Within r²SCAN ΔSCF on r²SCAN+rVV10 geometries, a Cl atom (in Cl3Hf; bonded to Hf, and to Al of the surface; Cl-Hf 2.60 Å, Cl-surface Al 2.24 Å) of the adsorbed product of the step HfCl4 → HfCl3* + Cl* on clean α-Al2O3(0001) slab (coverage 0.73 × 10¹⁴ cm⁻²) (remark: its lab check passed, but had no case like this; the product may have lower forms) is found to have a Cl 2p3/2 core-electron binding energy (CEBE) from the adsorbate-free substrate's vacuum level on a scale anchored to one measured line of 204.76 eV.